DFT results

crystal; space group; method; result; experimental value
tetragonal Pd6CuZn2Tl; P4/nmm, #129; r2SCAN; "theoretical density 11.63 g cm⁻³; energy relative to the most stable decomposition products 2 meV atom⁻¹; atomization energy per atom 3.74 eV/atom; DOS at the Fermi level 0.25 per eV per atom"; -
orthorhombic BeV2O4; Pnma, #62; r2SCAN; "theoretical density 4.45 g cm⁻³; energy relative to the most stable decomposition products 21 meV atom⁻¹; atomization energy per atom 6.22 eV/atom"; -
Na3CoAl2O6; P-3m1; r2SCAN+U; "theoretical density 4.11 g cm⁻³; energy relative to the most stable decomposition products 19 meV atom⁻¹"; -
rhombohedral ordered Mg0.5Hg0.5O; R-3m, #166; r2SCAN; "theoretical density 8.00 g cm⁻³; energy relative to the most stable decomposition products -2 meV atom⁻¹; atomization energy per atom 3.65 eV/atom"; -
tetragonal KCu4S4; I4/mmm, #139; r2SCAN; "theoretical density 4.18 g cm⁻³; atomization energy per atom 3.57 eV/atom; DOS at the Fermi level 0.699 per eV per atom"; -
rhombohedral Mn3SbO6; R3, #146; r2SCAN+U; "theoretical density 5.55 g cm⁻³; energy relative to the most stable decomposition products 13 meV atom⁻¹; DOS at the Fermi level 0.22 per eV per atom"; -
tetragonal Cs2CuHgF6; I4/mmm, #139; r2SCAN; "theoretical density 6.05 g cm⁻³; energy relative to the most stable decomposition products -15 meV atom⁻¹; atomization energy per atom 3.39 eV/atom"; -
YPt2Si; Cmcm; PBE; "theoretical density 11.21 g cm⁻³; energy relative to the most stable decomposition products 38 meV atom⁻¹; atomization energy per atom 6.09 eV/atom; DOS at the Fermi level 0.69 per eV per atom"; -
orthorhombic tellurium dioxide (TeO2); P212121, #19; r2SCAN+D4; "theoretical density 5.75 g cm⁻³; energy relative to the most stable decomposition products -60 meV atom⁻¹"; TeO2 (P41212): density = 5.75 g/cm³
rhombohedral potassium hexachloroniobate(V) (KNbCl6); R3, #146; r2SCAN+rVV10; "theoretical density 2.48 g cm⁻³; energy relative to the most stable decomposition products 20 meV atom⁻¹; atomization energy per atom 3.72 eV/atom"; -
cubic Nb3Mn; Pm-3n, #223; PBE; "theoretical density 8.31 g cm⁻³; energy relative to the most stable decomposition products 80 meV atom⁻¹; atomization energy per atom 6.20 eV/atom; DOS at the Fermi level 1.00 per eV per atom"; -
TlCl3; R-3c; r2SCAN; "theoretical density 4.85 g cm⁻³; energy relative to the most stable decomposition products 54 meV atom⁻¹; atomization energy per atom 2.32 eV/atom"; TlCl3 (C2/m): density = 4.7 g/cm³ (298 K), cohesive energy = 2.23 eV per atom (heats of formation)
tetragonal CsMnSb; P4/nmm, #129; PBE; "theoretical density 4.91 g cm⁻³; atomization energy per atom 2.64 eV/atom"; -
hexagonal CeB3CN3; P-62c, #190; PBE; "theoretical density 5.11 g cm⁻³; energy relative to the most stable decomposition products 231 meV atom⁻¹; atomization energy per atom 6.70 eV/atom"; -
orthorhombic ZnGaSbTe; Pmm2, #25; r2SCAN+rVV10; "theoretical density 5.64 g cm⁻³; energy relative to the most stable decomposition products 18 meV atom⁻¹; atomization energy per atom 2.86 eV/atom"; -
hexagonal yttrium fluorosulfide (YSF); P63/mmc, #194; PBE; "theoretical density 3.86 g cm⁻³; energy relative to the most stable decomposition products 26 meV atom⁻¹; atomization energy per atom 5.78 eV/atom"; density = 3.97 g/cm³ (hexagonal β, X-ray density)